Simulation summary

BaO₆PbTi₂ (Pmm2, No. 25); PBEsol+U; calculated lowest direct band-gap energy E_dir 2.416 eV
Cu₃S₄Sb (I4̄3m, No. 217); AM05 (remark: doubtful: the gap is so narrow that the bands may be crossed or inverted); calculated lowest direct band-gap energy E_dir 0.505 eV; vs measured: Cu3S4Sb (famatinite, I-42m): band gap 0.74 eV (298 K)
Ni₃Sb₄Zr₃ (I4̄3d, No. 220), under 7.5 GPa pressure; PBEsol; calculated lowest direct band-gap energy E_dir 0.760 eV
Ge₂Sc₂Te₅ (P3̄m1, No. 164); HSE06; calculated lowest direct band-gap energy E_dir 1.064 eV